Computed values

GGA-PBEsol run on FeCoSn3Si in C2 finished: volume = 16.4 Å³ per atom
r²SCAN run on Mg2Cd3S4Se in R3m (remark: without LO-TO splitting) finished: highest zone-center phonon = 376 cm⁻¹
GGA-PBEsol run on Cu2InSb2 in #164 finished: phonon-limited resistivity at 300 K = 14.5 μΩ cm
rVV10 run on HgSnSe in #67, (001) biaxial strain, ε = -1% (remark: without LO-TO splitting) finished: highest zone-center phonon = 133 cm⁻¹
r²SCAN-L run on RuSn2 in #140, (100) biaxial strain, ε = +1.6% finished: density of states within about 0.2 eV of the Fermi level = 0.615 states/eV per atom
PET-OMat-S (machine-learned potential) run on Cs2Pb2Br3Cl3 in #8 finished: formation energy = -1.58 eV per atom
MACE-MPA-0 (machine-learned potential) run on Ba2Bi3 in #71, (001) biaxial strain, ε = +1% finished: energy relative to the unstrained cell = 1.917 meV/atom, mean in-plane stress, positive in tension = 0.767 GPa
GGA-PBEsol run on Mo3Ag in #10 finished: bulk modulus = 211 GPa
LDA run on NaLaSeS in #12 finished: volume = 25.2 Å³ per atom
r²SCAN run on In3BSbAs3 in Amm2 finished: lowest optical phonon at the zone centre (negative if imaginary) = 40.04 cm⁻¹
HSE run on Zn3SSe2 in #157 finished: volume = 22.1 Å³ per atom
GGA-PBEsol run on m-lanthanum orthoniobate, ε_[001] = +1.6%, uniaxial finished: lowest optical phonon at the zone centre (negative if imaginary) = 105.0 cm⁻¹, mean electronic relative permittivity = 4.887, long-wavelength refractive index (mean over directions) = 2.211; vs measured: unstrained LaNbO4 (fergusonite, C2/c): refractive index 2.187 (single crystal, greatest principal value)
GGA-PBEsol run on Si3As4 in #215 (remark: without LO-TO splitting) finished: highest zone-center phonon = 421 cm⁻¹
r²SCAN+rVV10+SOC run on Ge3Si4C7 in #160 finished: formation energy = -0.06 eV per atom
MS2 run on NbZn2Al in P4/mmm (remark: doubtful: it includes the strain energy of another functional's geometry) finished: formation energy = -0.32 eV per atom
r²SCAN+D3(BJ)-ATM run on ZnBi2TiO6 in #146 finished: volume = 12.6 Å³ per atom
PET-OMat-S (machine-learned potential) run on In2Ga2AlN5 in R3m finished: elastic constant C44 = 69.38 GPa, Poisson's ratio (Hill average) = 0.266, Vickers hardness (empirical estimate) = 12.21 GPa, longitudinal speed of sound in a polycrystal = 6.575 km/s, transverse speed of sound in a polycrystal = 3.715 km/s, elastic Debye temperature = 520.4 K
GGA-PBEsol run on AgAl7 in #65 finished: volume = 16.3 Å³ per atom
r²SCAN run on W6GeSi in #200 finished: formation energy = 0.06 eV per atom
GGA-PBEsol run on GeSn2 in #156, ε_[0001] = +1.5%, uniaxial finished: lowest optical phonon at the zone centre (negative if imaginary) = 24.77 cm⁻¹
SevenNet-0 (machine-learned potential) run on TaNbBi2O10 in Amm2 finished: shear modulus (Hill average) = 17.21 GPa, Young's modulus (Hill average) = 44.35 GPa, Poisson's ratio (Hill average) = 0.289, longitudinal speed of sound in a polycrystal = 3.332 km/s, transverse speed of sound in a polycrystal = 1.816 km/s, elastic Debye temperature = 224.6 K
EAM (force field) run on Ta2PdAuAl2 in #12 (remark: doubtful: it relaxed to a cell whose proportions differ from the given one's by over 8%) finished: volume = 17.2 Å³ per atom
r²SCAN+rVV10 run on TaRhNi4 in #216, (001) biaxial strain, ε = -1.5% finished: density of states within about 0.2 eV of the Fermi level = 0.995 states/eV per atom, energy relative to the unstrained cell = 7.884 meV/atom, mean in-plane stress, positive in tension = -7.385 GPa
GGA-PBEsol run on AgCu2AuSn2 in #107, under +1.8% shear between [110] and [001] finished: lowest optical phonon at the zone centre (negative if imaginary) = 47.97 cm⁻¹